a free-standing (-101) slab of monoclinic (P21/c) Hf0.5Zr0.5O2 with 8 cation layers (interleaved Hf and Zr planes, top and bottom surfaces each with 1 NH3 adsorbed per 35 Å² cell) was studied in HSE06 on r2SCAN+rVV10 geometries (remark: not checked against measurements; sensitive to the arrangement of H), where its magnitude of the difference between its faces' vacuum levels equals 0.00 eV and its change in ionisation energy from the bare film (from the bulk band edge, mean of both faces) equals -1.08 eV.